DFT results

Task: estimate the r2SCAN on HSE06 geometries result for Cr incorporated on the Mg sublattice in B1 MgO (charge +1, spin 3/2, about Oh symmetry, nucleus: Mg with 6 O at 2.08 to 2.12 Å, 2.99 Å from the atom with the most spin, mean of 12 alike) (remark: the isotropic part lacks core polarization).
Answer: isotropic hyperfine constant a(²⁵Mg) -0.38 MHz and ²⁵Mg axial hyperfine parameter b (A∥ = a + 2b) -0.17 MHz